First-principles data

PBE predicts that the CaF2-type cobalt disilicide(110) surface (slab thickness = 9.4 Å) (remark: doubtful: it includes the strain energy of another functional's geometry) has a specific surface energy of 1.70 J m⁻².
PBEsol predicts that the OsSbSe(010) surface (P21/c) (slab thickness = 9.5 Å) has a specific surface energy of 1.31 J m⁻².
PET-OMAD-S (machine-learned potential) predicts that the TaCr2(10-10) surface (P63/mmc) (slab thickness = 8.4 Å) has a specific surface energy of 3.22 J m⁻².
CHGNet 0.3.0 (machine-learned potential) predicts that the ZrTi4N5(001) surface (I4/m) (slab thickness = 4.3 Å) has a specific surface energy of 0.81 J m⁻².
PBE gives the WPtNi(100) surface (Imm2) (slab thickness = 6.8 Å) (remark: doubtful: it includes the strain energy of another functional's geometry) a specific surface energy of 2.91 J m⁻².
r2SCAN gives the ScCuTe2(11-20) surface (P3m1) (slab thickness = 6.4 Å) a specific surface energy of 0.53 J m⁻².
PBEsol predicts that the Hg5SSe4(11-20) surface (R3m) (slab thickness = 4.3 Å) has a specific surface energy of 0.16 J m⁻².
LDA predicts that the wurtzite aluminum phosphide(11-20) surface (P63mc) (slab thickness = 3.9 Å) (remark: doubtful: it includes the strain energy of another functional's geometry) has a specific surface energy of 0.86 J m⁻².
PET-MAD-S 1.6 (machine-learned potential) predicts that the Au4N3F3(100) surface (C2) (slab thickness = 17.9 Å) has a specific surface energy of 0.24 J m⁻².
PET-OMAD-S+D3(BJ) (machine-learned potential) gives the hexagonal chromium disilicide(0001) surface (slab thickness = 6.3 Å) a specific surface energy of 2.83 J m⁻².
PBE predicts that the Ni2Cu(11-20) surface (P-3m1) (slab thickness = 3.8 Å) has a specific surface energy of 2.00 J m⁻².
PBE predicts that the (010) surface of Au2O3 (Fdd2) (9.6 Å film) (remark: doubtful: it includes the strain energy of another functional's geometry) has a specific surface energy of 1.11 J m⁻².